Calculated properties

compound & space group & functional & mean distance from the V site to its 6 nearest neighbours [Å] \\
\hline
PtVSe2Te2 & P2/m & PBE+D3(BJ) & 2.584 \\
monoclinic Ca$_2$VPtO$_6$ & #12 & DFT-PBEsol & 1.954 \\
monoclinic Ta$_3$VO$_{10}$ & #6 & DFT-PBE & 1.952 \\
monoclinic V$_3$WO$_8$ & #10 & DFT-PBEsol & 1.936 \\
VFeTiO5 & Cm & DFT-PBEsol & 1.986 \\
monoclinic Zr$_2$WVN$_4$ & #8 & DFT-r2SCAN & 2.179 \\
V3CN2 & C2/m & DFT-r2SCAN & 2.059 \\